DFT results

Crystal & Symmetry & Theory & Remark & Energy of mixing from La4Zn3Ga and Y4Zn3Ga in the R-3m structure [meV/atom] \\
\hline
La3YZn3Ga & R3m & r²SCAN-L & doubtful: it includes the strain energy of another functional's geometry & 17.02 \\
La2Y2Zn3Ga & R3m & r²SCAN+SOC & doubtful: it includes the strain energy of another functional's geometry & 22.23 \\